Simulation summary

the gas-phase dissociative ionization e⁻ + Mo(NtBu)H → Mo(NtBu)⁺ + H + 2 e⁻ by r2SCAN-D4//ωB97X-D3(BJ) (remark: not checked against measurements) => reaction threshold energy from thermochemistry at 0 K 8.89 eV
gas-phase dissociative electron attachment e⁻ + HfCl4(NHMe2) → HfCl3(NHMe2)⁻ + Cl by r2SCAN-D4//ωB97X-D3(BJ) (remark: not checked against measurements) => reaction threshold energy from thermochemistry at 0 K 4.53 eV
the gas-phase dissociative electron attachment e⁻ + ZnEt(OiPr) → Zn(OiPr)⁻ + C2H5 by B2GP-PLYP-D3(BJ)//ωB97X-D3(BJ) (remark: not checked against measurements) => reaction threshold energy from thermochemistry at 0 K 1.23 eV
dissociative (e,2e) ionization of gas-phase VCl₃(NCO) to NCO⁺ and neutral VCl₃ by r2SCAN-D4//ωB97X-D3(BJ) (remark: not checked against measurements) => reaction threshold energy from thermochemistry at 0 K 15.27 eV
gas-phase dissociative electron attachment e⁻ + SiH2(NsBu2) → SiH(NsBu2) + H⁻ by r2SCAN-D4//ωB97X-D3(BJ) (remark: not checked against measurements) => reaction threshold energy from thermochemistry at 0 K 1.66 eV
gas-phase dissociative ionization e⁻ + YCl2(OEt) → YCl2 + OEt⁺ (rearranged) + 2 e⁻ by B2GP-PLYP-D3(BJ)//ωB97X-D3(BJ) (remark: not checked against measurements) => reaction threshold energy from thermochemistry at 0 K 11.33 eV
Cl⁻ formation from gaseous RhClBr by electron-induced ion-pair dissociation, leaving RhBr⁺ by r2SCAN-D4//ωB97X-D3(BJ) (remark: not checked against measurements) => reaction threshold energy from thermochemistry at 0 K 8.39 eV
gas-phase ion-pair formation e⁻ + MoCl(NMe2) → MoCl⁺ + NMe2⁻ + e⁻ by r2SCAN-D4//ωB97X-D3(BJ) (remark: not checked against measurements) => reaction threshold energy from thermochemistry at 0 K 10.81 eV
gas-phase dissociative ionization e⁻ + BCl3(OMe2) → BCl2(OMe2)⁺ + Cl + 2 e⁻ by PBE0-D3(BJ)//ωB97X-D3(BJ) (remark: not checked against measurements) => reaction threshold energy from thermochemistry at 0 K 10.13 eV
gas-phase ion-pair formation e⁻ + SiH3(iPr-amd) → SiH3⁻ + iPr-amd⁺ (rearranged) + e⁻, iPr-amd: N,N'-diisopropylacetamidinato by PBE0-D3(BJ)//ωB97X-D3(BJ) (remark: not checked against measurements) => reaction threshold energy from thermochemistry at 0 K 7.98 eV
dissociative electron attachment to gas-phase NbF₂Cl yielding NbFCl⁻ + F by CCSD(T)//ωB97X-D3(BJ) (remark: not checked against measurements; a ground state's spin is unsure) => reaction threshold energy from thermochemistry at 0 K 4.63 eV
gas-phase dissociative ionization e⁻ + LaMe → La⁺ + CH3 + 2 e⁻ by PBE0-D3(BJ)//ωB97X-D3(BJ) (remark: not checked against measurements; an atom's spin-orbit lowering may be too small) => reaction threshold energy from thermochemistry at 0 K 8.12 eV